Calculated properties

r2SCAN on HSE06 geometries predicts that the Si–vacancy complex (SiN–VN) in β-N4Si3 (charge +1, spin 1/2, on the N site with 3 Si at a mean 1.73 Å and the N site with 3 Si at a mean 1.74 Å, about C1 symmetry, nucleus: N with 3 Si at 1.71 to 1.73 Å, 1.73 Å from the atom with the most spin) has a ¹⁴N quadrupole coupling constant e²qQ/h of -2.06 MHz and a net spin within the atom's Voronoi cell of 0.051 electrons.